{"formula": "bare W(110) slab", "case": "MoOCl4 adsorbed on a full inhibitor layer of acetic acid (bound by AcOH → C2H3O2* + ½ H2; 7.4 per nm²), less one molecule per cell,, A = 1.48 nm² per cell", "xc": "rev-vdW-DF2//r2SCAN+rVV10", "remark": "not checked against measurements; the adsorbed precursor is ionized, so this holds only at about one per cell", "molecular adsorption energy (negative if bound) [eV]": -2.07}
{"formula": "clean (100)-oriented TiN surface", "case": "MoCl5 adsorbed on a full inhibitor layer of methanethiol (bound by MeSH → CH3S* + ½ H2; 6.2 per nm²), less one molecule per cell,, A = 1.78 nm² per cell", "xc": "rev-vdW-DF2//r2SCAN+rVV10", "remark": "not checked against measurements; it binds more strongly between the inhibitors; its electronic state is in doubt; the adsorbed precursor is ionized, so this holds only at about one per cell", "molecular adsorption energy (negative if bound) [eV]": -1.13}